DFT results

Task: estimate the r²SCAN result for tetragonal In2AlP3 (I-4m2) (lattice parameters set to In2AlAs3 values).
Answer: calculated band gap 1.1 eV

Task: estimate the GGA-PBE result for tetragonal Si5C2Ge3 (I-4m2) ((001) biaxial strain, ε_∥ = +3%, ε_⊥ = 0).
Answer: ⟨d_NN⟩ 2.203 Å, minimum first-shell distance around Si 2.094 Å and d_max from Si to its first coordination shell 2.365 Å

Q: What does PW91 give for hexagonal In2GaAlS6 (P-6m2) (remark: doubtful: it includes the strain energy of another functional's geometry)?
A: The formation energy per atom is -0.6 eV/atom.

Task: estimate the PET-OMat-S (machine-learned potential) result for rhombohedral Sn2Si3Ge5 (R3m).
Answer: formation energy per atom 0.1 eV/atom

Task: estimate the GGA-PBEsol result for monoclinic Hf5ZrN6 (P2/m).
Answer: average DOS within approximately ±0.4 eV of the Fermi level 0.282 states/eV per atom

Task: estimate the GGA-PBE result for hexagonal rhenium (P63/mmc) (under uniaxial strain of +3% in the [0001] direction).
Answer: lowest ω_opt(Γ) (< 0 if imaginary) 82.07 cm-1

Q: What does PET-OMat-S (machine-learned potential) give for trigonal WMoN2 (P3m1)?
A: The formation energy per atom is -0.4 eV/atom.

Q: What does PBE+D3(BJ) give for WPI (P-6m2)?
A: The cell volume per atom is 20 Å³ per atom.